formula  case  functional  result
gaseous SnMe3(dmp)⁺  doublet, rearranged, cation of: (3-dimethylaminopropyl)trimethyltin  ωB97X-D3(BJ)  zero-point energy 7.566 eV
gaseous HfOI⁺  singlet, cation of: iodooxohafnium  ωB97X-D3(BJ)  zero-point energy 0.090 eV
gaseous Ni(acac)⁺  triplet, cation of: (acetylacetonato)nickel  ωB97X-D3(BJ)  zero-point energy 3.097 eV
gaseous SiH2(iPr)⁻  singlet, anion of: dihydrido(isopropyl)silicon  ωB97X-D3(BJ)  zero-point energy 2.921 eV
gaseous Fe(CO)2(NO)2⁻  doublet, anion of: dicarbonyldinitrosyliron  ωB97X-D3(BJ)  zero-point energy 0.797 eV
gaseous CoHCl⁺  triplet, rearranged, cation of: chlorohydridocobalt  ωB97X-D3(BJ)  zero-point energy 0.227 eV
gaseous AlMe(NEtMe)⁻  singlet, anion of: (ethylmethylamido)(methyl)aluminium  ωB97X-D3(BJ)  zero-point energy 3.933 eV
gaseous Ni(PF3)3⁺  doublet, cation of: tris(trifluorophosphine)nickel  ωB97X-D3(BJ)  zero-point energy 0.879 eV
gaseous NHEt⁻  singlet, anion of: ethylaminyl radical  ωB97X-D3(BJ)  zero-point energy 2.069 eV
gaseous ReO2F3⁻  doublet, anion of: trifluorodioxorhenium  ωB97X-D3(BJ)  zero-point energy 0.342 eV; lowest harmonic wavenumber 149 cm-1; highest harmonic wavenumber 1047 cm-1
gaseous Pd(OH)2⁻  doublet, anion of: dihydroxopalladium  ωB97X-D3(BJ)  zero-point energy 0.673 eV; lowest harmonic wavenumber 101 cm-1; highest harmonic wavenumber 3855 cm-1
gaseous NbO2(OH)⁺  doublet, cation of: hydroxodioxoniobium  ωB97X-D3(BJ)  zero-point energy 0.501 eV; lowest harmonic wavenumber 180 cm-1; highest harmonic wavenumber 3835 cm-1